DFT results

With HSE06 with spin-orbit coupling, we obtain for InCsBr₄ (I4̄) a conduction-band-edge spin splitting calculated with HSE06 of 0.000 meV, a HSE06 Rashba coefficient αR at the CBM of 0.02 eV Å, a valley splitting energy at the top of the valence band with the HSE06 hybrid functional of 0.000 meV and a difference between the minimum direct gap and the fundamental gap (HSE06+SOC) of 0.00 eV.